Calculated properties

crystal	symmetry	method	result
orthorhombic AgSCl<sub>5</sub>	Imma	r2SCAN+rVV10	4d orbital population per Ag atom (occupied states) 9.8; centre of gravity of the occupied Ag 4d states with respect to the top of the valence band -2.21 eV; 3p orbital population per S atom (occupied states) 3.2; 3p orbital population per Cl atom (occupied states) 5.2; centre of gravity of the occupied Cl 3p states with respect to the top of the valence band -3.04 eV
monoclinic Pd<sub>8</sub>Cu<sub>2</sub>Ga	C2/m	r²SCAN	4p orbital population per Ga atom (occupied states) 2.0; band center ε_4p − E<sub>F</sub> of occupied Ga states -3.88 eV
triclinic C<sub>16</sub>H<sub>16</sub>N<sub>2</sub>O<sub>10</sub>Zn	P1	r2SCAN+rVV10	2p orbital population per C atom (occupied states) 2.6; centre of gravity of the occupied C 2p states with respect to the top of the valence band -5.04 eV; 2p orbital population per O atom (occupied states) 4.8; centre of gravity of the occupied O 2p states with respect to the top of the valence band -2.61 eV
tetragonal Rb<sub>2</sub>SnBr<sub>2</sub>Cl<sub>4</sub>	I4/mmm	r2SCAN+rVV10	4p orbital population per Rb atom (occupied states) 6.0; centre of gravity of the occupied Rb 4p states with respect to the top of the valence band -8.91 eV; 5s orbital population per Sn atom (occupied states) 1.1; centre of gravity of the occupied Sn 5s states with respect to the top of the valence band -7.69 eV; 5p orbital population per Sn atom (occupied states) 1.8; 4p orbital population per Br atom (occupied states) 5.4
Cs2TlZn2F7	I4/mmm	r²SCAN	5p orbital population per Cs atom (occupied states) 5.9; centre of gravity of the occupied Cs 5p states with respect to the top of the valence band -6.25 eV; 6s orbital population per Tl atom (occupied states) 1.9; centre of gravity of the occupied Tl 6s states with respect to the top of the valence band -1.68 eV; 6p orbital population per Tl atom (occupied states) 0.5; centre of gravity of the occupied Tl 6p states with respect to the top of the valence band -3.23 eV
orthorhombic Sc<sub>3</sub>Zn<sub>2</sub>Al	Cmmm	r²SCAN	3d orbital population per Sc atom (occupied states) 2.1; band center ε_3d − E<sub>F</sub> of occupied Sc states -1.64 eV; 3d orbital population per Zn atom (occupied states) 9.9; band center ε_3d − E<sub>F</sub> of occupied Zn states -7.28 eV; 3p orbital population per Al atom (occupied states) 2.8; band center ε_3p − E<sub>F</sub> of occupied Al states -2.40 eV
tetragonal Ba<sub>2</sub>AgIn<sub>3</sub>Ga<sub>4</sub>	P-4m2	r²SCAN	5p orbital population per In atom (occupied states) 2.3; band center ε_5p − E<sub>F</sub> of occupied In states -3.09 eV; 4s orbital population per Ga atom (occupied states) 1.2; band center ε_4s − E<sub>F</sub> of occupied Ga states -6.15 eV; 4p orbital population per Ga atom (occupied states) 2.4; band center ε_4p − E<sub>F</sub> of occupied Ga states -2.62 eV
orthorhombic Mg<sub>13</sub>Ga<sub>3</sub>	Amm2	r²SCAN	4s orbital population per Ga atom (occupied states) 1.7; band center ε_4s − E<sub>F</sub> of occupied Ga states -6.11 eV; 4p orbital population per Ga atom (occupied states) 3.4; band center ε_4p − E<sub>F</sub> of occupied Ga states -2.72 eV